Simulation summary

interstitial H near the interface of monoclinic HfO2(001) on amorphous SiO2, 0.2 Å into the amorphous SiO2 from interface 2, bonded to 1 O at charge +2, bonded to 1 Hf + 1 Si at charge -1 by r2SCAN (remark: one site in one model; shallow levels aren't counted) -> stable charge q for EF at the VBM of monoclinic HfO2 1 e, equilibrium charge state q for EF at the monoclinic HfO2 CBM -1 e